Calculated properties

r2SCAN+DMFT at 600 K, paramagnetic gives CsRb3CaCr3Br6Cl6 (space group R-3) (double counting: following, kelvin: 600) a largest long-lived local moment along one axis in paramagnetic DMFT of 3.89 Bohr magnetons. PBEsol+DMFT at 600 K, paramagnetic predicts that rhombohedral CoSi(BO₃)₂ (space group R3̄) (double counting: following, bands: pbesol, kelvin: 600) has a largest long-lived local moment along one axis in paramagnetic DMFT of 2.90 Bohr magnetons and a max. local √⟨m_z²⟩ (DMFT) of 2.91 Bohr magnetons. r2SCAN+DMFT at 600 K with a fixed double counting, paramagnetic predicts that TiCrMnC (space group P4/nmm) (double counting: fixed, bands: r2scan, kelvin: 600) has a largest long-lived local moment along one axis in paramagnetic DMFT of 0.68 Bohr magnetons and a max. local √⟨m_z²⟩ (DMFT) of 2.18 Bohr magnetons. r2SCAN+DMFT at 600 K, paramagnetic gives Ba2NbMoO6 (space group I41/amd) (double counting: following, bands: r2scan, kelvin: 600) a largest long-lived local moment along one axis in paramagnetic DMFT of 2.53 Bohr magnetons and a max. local √⟨m_z²⟩ (DMFT) of 2.76 Bohr magnetons. r2SCAN+DMFT at 600 K, paramagnetic gives cubic BaTcO₃ (space group Pm3̄m) (double counting: following, bands: r2scan, kelvin: 600) a largest long-lived local moment along one axis in paramagnetic DMFT of 2.43 Bohr magnetons and a max. local √⟨m_z²⟩ (DMFT) of 2.70 Bohr magnetons. r2SCAN+DMFT at 600 K, paramagnetic gives orthorhombic Ba₂CrS₄ (space group Pnma) (double counting: following, bands: r2scan, kelvin: 600) a largest long-lived local moment along one axis in paramagnetic DMFT of 1.94 Bohr magnetons. PBEsol+DMFT at 600 K, paramagnetic predicts that monoclinic CuO (space group C2/c) (double counting: following, bands: pbesol, kelvin: 600) has a largest long-lived local moment along one axis in paramagnetic DMFT of 0.83 Bohr magnetons and a max. local √⟨m_z²⟩ (DMFT) of 0.94 Bohr magnetons. r2SCAN+DMFT at 600 K, paramagnetic predicts that tetragonal CuB₂O₄ (space group I4̄) (double counting: following, bands: r2scan, kelvin: 600) has a largest long-lived local moment along one axis in paramagnetic DMFT of 0.91 Bohr magnetons and a max. local √⟨m_z²⟩ (DMFT) of 0.96 Bohr magnetons. PBEsol+DMFT at 600 K, paramagnetic gives monoclinic CaVSiO₄F (space group C2/c) (double counting: following, bands: pbesol, kelvin: 600) a largest long-lived local moment along one axis in paramagnetic DMFT of 1.98 Bohr magnetons and a max. local √⟨m_z²⟩ (DMFT) of 2.14 Bohr magnetons.